Computed values

amorphous In-Zn oxide (In:Zn = 1:2), In atom (bonded to 5 O; to 4 O without the defect; 3.32 Å from the defect) at interstitial H (charge +1; as a hydroxyl; nearest metals Zn at 2.5 Å, Zn at 2.5 Å, In at 2.7 Å, In at 2.9 Å and Zn at 3.1 Å); LAK on r²SCAN geometries (remark: such values missed their lab check, which had only other elements; a learned potential made the glass; includes a lasting rearrangement of the glass); ¹¹⁵In quadrupole coupling C_Q (eQV_zz/h): -159 MHz
amorphous In-Ga-Zn oxide (In:Ga:Zn = 2:1:2), In atom (bonded to 5 O at 2.05 to 2.17 Å), defect-free, quenched sample 3; HSE06 on r²SCAN geometries (remark: such values missed their lab check, which had only other elements; a learned potential made the glass; the sign means little, as η is near 1); ¹¹⁵In quadrupole coupling C_Q (eQV_zz/h): -131 MHz
a-In–Ga–Zn–O with cation ratio In:Ga:Zn = 1:2:1, In atom (bonded to 5 O; 3.56 Å from the defect) at interstitial H (charge -1; as H on metal; nearest metals Zn at 1.6 Å, Ga at 1.8 Å, In at 3.1 Å, Ga at 3.2 Å and Ga at 3.2 Å); HSE06 on r²SCAN geometries (remark: such values missed their lab check, which had only other elements; a learned potential made the glass; usually not the lowest form at this charge; the sign means little, as η is near 1); ¹¹⁵In quadrupole coupling C_Q (eQV_zz/h): 255 MHz
amorphous indium gallium oxide with an atomic In:Ga ratio of 2:1, In atom (bonded to 6 O at 2.08 to 2.29 Å), quenched sample no. 2, free of defects; r2SCAN (remark: such values missed their lab check, which had only other elements; a learned potential made the glass); ¹¹⁵In quadrupole coupling C_Q (eQV_zz/h): 196 MHz; asymmetry parameter η of the electric field gradient tensor: 0.88
a-In–Ga–Zn–O with cation ratio In:Ga:Zn = 1:4:1, In atom (bonded to 5 O at 2.09 to 2.25 Å), quenched sample no. 1, free of defects; r2SCAN (remark: such values missed their lab check, which had only other elements; a learned potential made the glass; the sign means little, as η is near 1); ¹¹⁵In quadrupole coupling C_Q (eQV_zz/h): -243 MHz; asymmetry parameter η of the electric field gradient tensor: 0.98
amorphous phase of InGaZnO4 (270 K/ps quench), In atom (bonded to 6 O; to 5 O without the defect; 3.85 Å from the defect) at an O vacancy holding one H (charge -1; as H on metal; the missing O was bonded to 1 In and 2 Ga; nearest metals Ga at 1.7 Å, Ga at 1.8 Å, In at 2.5 Å, Ga at 3.4 Å and Zn at 3.4 Å); LAK on r²SCAN geometries (remark: such values missed their lab check, which had only other elements; a learned potential made the glass; metals trap two of the electrons, and in HSE06 such forms are almost never as stable as charge +1; includes a lasting rearrangement of the glass); ¹¹⁵In quadrupole coupling C_Q (eQV_zz/h): -44 MHz
a-In–Ga–Zn–O with cation ratio In:Ga:Zn = 2:1:1, In atom (bonded to 5 O at 2.06 to 2.17 Å), quenched sample no. 1, free of defects; HSE06 on r²SCAN geometries (remark: such values missed their lab check, which had only other elements; a learned potential made the glass); ¹¹⁵In quadrupole coupling C_Q (eQV_zz/h): -176 MHz
amorphous In-Ga-Zn oxide (In:Ga:Zn = 3:1:2), In atom (bonded to 4 O and 1 H; to 5 O without the defect; 1.88 Å from the defect) at interstitial H (charge -1; as H on metal; nearest metals Zn at 1.7 Å, In at 1.9 Å, In at 2.8 Å, Zn at 3.0 Å and Zn at 3.2 Å); LAK on r²SCAN geometries (remark: such values missed their lab check, which had only other elements; a learned potential made the glass; usually not the lowest form at this charge; includes a lasting rearrangement of the glass; the sign means little, as η is near 1); ¹¹⁵In quadrupole coupling C_Q (eQV_zz/h): 316 MHz